{"compound": "gas-phase ion-pair formation e⁻ + GaMe(SH) → Ga(SH)⁺ + CH3⁻ + e⁻", "method": "r²SCAN-D4//ωB97X-D3(BJ)", "remark": "not checked against measurements", "thermochemical threshold Eth(0 K) [eV]": 10.14}
{"compound": "gas-phase dissociative electron attachment e⁻ + ZnH(OEt) → Zn(OEt)⁻ + H", "method": "B2GP-PLYP-D3(BJ)//ωB97X-D3(BJ)", "remark": "not checked against measurements", "thermochemical threshold Eth(0 K) [eV]": 1.71}
{"compound": "amorphous-phase SiO₂", "system": "one H2 molecule, lowest-energy solute site in one amorphous cell, centred 3.22 Å from the nearest atom of the solute-free host, minimum solute–host separation r(H–O) = 2.97 Å", "method": "PBE0-D3(BJ) on r²SCAN+rVV10 geometries", "remark": "not checked against measurements; a learned potential made the glass", "insertion energy (from the gas phase, negative when bound) [eV]": -0.13}
{"compound": "low-density amorphous InGaZnO₄ (4.75 g/cm³)", "system": "In atom (bonded to 6 O; 2.48 Å from the defect) at interstitial H (charge +1; as a hydroxyl; nearest metals Zn at 2.4 Å, In at 2.5 Å, Zn at 2.6 Å, Ga at 3.3 Å and Ga at 3.7 Å)", "method": "HSE06 on r²SCAN geometries", "remark": "such values missed their lab check, which had only other elements; a learned potential made the glass", "nuclear quadrupole interaction constant C_Q(¹¹⁵In) [MHz]": 272}